{"formula": "sodium lanthanum titanate (NaLaTi2O6)", "sg": "No. 121", "case": "+2.4% biaxial strain parallel to (001), zero out-of-plane strain", "xc": "SevenNet-0 (machine-learned potential)", "energy relative to the unstrained cell [meV/atom]": 14.63, "mean in-plane stress, positive in tension [GPa]": 8.015}
{"formula": "CdI2-type hafnium diselenide", "case": "under biaxial strain of -3% in the (0001) plane", "xc": "optB88-vdW", "energy relative to the unstrained cell [meV/atom]": 21.00, "mean in-plane stress, positive in tension [GPa]": -4.551}